B2 LaMg was studied in DFT (PBEsol), where its DOS within ~0.2 eV of EF equals 0.982 states/eV per atom, its average vF equals 3.737 10⁵ m/s, its ħω_p (directional average) equals 3.819 eV and its direction-averaged resistivity scaling figure of merit (ρ0λ) equals 14.49 10⁻¹⁶ Ω m².
PtMo2 in R32 was studied in vdW-DF, where its DOS within ~0.2 eV of EF equals 0.920 states/eV per atom.
SnCd3S2Te2 in P4/mmm was studied in r2SCAN meta-GGA, where its DOS within ~0.2 eV of EF equals 0.137 states/eV per atom.
ZnGeN2 in Ima2 was studied in revPBE+D3(BJ), where its DOS within ~0.2 eV of EF equals 0.019 states/eV per atom.
Within DFT (PBE), Bi2Sn3 in Pn-3m (remark: doubtful) is found to have a DOS within ~0.2 eV of EF of 0.305 states/eV per atom.
Zn2SnS3 in I4/mmm was studied in DFT (PBE), where its DOS within ~0.2 eV of EF equals 0.189 states/eV per atom.
Nb2ZrHf2N5 in Immm (+0.75% equibiaxial strain in (001)) was studied in DFT (PBEsol) (remark: doubtful: the k-mesh, or the interpolation on it, may be too coarse), where its DOS within ~0.2 eV of EF equals 0.453 states/eV per atom.
Al2Ag2Li in P4/nmm was studied in DFT (PBEsol) (remark: doubtful), where its DOS within ~0.2 eV of EF equals 0.403 states/eV per atom.
IrPdGeSi in Pm (-1.2% biaxial strain in the (100) plane) was studied in revPBE, where its DOS within ~0.2 eV of EF equals 0.212 states/eV per atom.
AgTi3 in Pm-3m (-1% equibiaxial strain in (001)) was studied in r2SCAN meta-GGA, where its DOS within ~0.2 eV of EF equals 1.657 states/eV per atom, its average vF equals 1.569 10⁵ m/s and its largest local spin magnetic moment μ_spin equals 0.000 μ_B.
Al4Ni2W3 in C222 (pressure: 5 GPa) was studied in DFT (PBEsol), where its DOS within ~0.2 eV of EF equals 0.717 states/eV per atom.
GaAgSSe in P3m1 was studied in PBE+D4, where its DOS within ~0.2 eV of EF equals 0.551 states/eV per atom.